formula; system; method; remark; result
polar o-phase of HfO2 (Pca2₁); (101) thin film, 0% biaxial misfit strain, collective polarization reversal passing through the tetragonal structure; HSE06 on r²SCAN+rVV10 geometries; -; theoretical band gap (at the transition state) 6.44 eV
gas-phase reaction Zr(tBu)(NMe2)3 → ZrH(NMe2)3 + Me2C=CH2; -; r²SCAN-D4//PBE0-D3(BJ); not checked against measurements; activation enthalpy at 298 K (one step) 119.2 kJ/mol